Simulation summary

Nb$_3$W$_2$Mo$_4$ in P$\bar{3}$m1, (10$\bar{1}$0) slab, 11.7-Å-thick slab; r²SCAN+SOC; WF: 3.94 eV